When lithium niobate-type zinc metagermanate (under biaxial strain of -2% in the (10$\bar{1}$0) plane) is calculated with HSE06@PBE, the computed min. direct gap is 3.332 eV.

We ran PBE+SOC on ordered Si$_{0.5}$Ge$_{0.5}$ (R$\bar{3}$m) and found that its computed min. direct gap is 0.308 eV.

When ordered Hf$_{0.5}$Zr$_{0.5}$O$_2$ (P$\bar{4}$m2) (under uniaxial strain of +0.8% in the [001] direction) is calculated with HSE06@PBE, the computed min. direct gap is 6.364 eV.

When Li$_2$GaAlO$_4$ (C2/m) (+3% (001) biaxial strain, out-of-plane dimension fixed) is calculated with r2SCAN, the computed min. direct gap is 5.461 eV.

When In2Ga2SbP3 (Cmm2) (+1.8% shear strain between [100] and [010]) is calculated with PBE+D3 (remark: doubtful: the gap is so narrow that the bands may be crossed or inverted), the computed min. direct gap is 0.044 eV.

We ran HSE06+D3(BJ)-ATM on Sr$_2$TiSnO$_6$ (Pmm2) (at 5 GPa) and found that its computed min. direct gap is 4.269 eV.

When Hf$_3$N$_2$O$_3$ (Cmcm) (under uniaxial strain of -2.25% in the [100] direction) is calculated with PBE0@PBE, the computed min. direct gap is 5.635 eV.

We ran GW (G0W0 from PBEsol) on Ga3PAsSb (Imm2) and found that its computed min. direct gap is 1.131 eV.

We ran PBE on ZrRuN2 (R-3m) and found that its computed min. direct gap is 0.707 eV.

When PbSnO$_2$ (Cmc2$_1$) is calculated with HSE06, the computed min. direct gap is 2.412 eV.

We ran PBE on ordered In0.5Ga0.5AlO3 (R3) ((0001) plane strained biaxially by -1.2%) and found that its computed min. direct gap is 3.255 eV.

We ran PBE on PbTiO$_3$ (lead(II) titanate) (Amm2) (-3% (100) biaxial strain, out-of-plane dimension fixed) and found that its computed min. direct gap is 2.242 eV.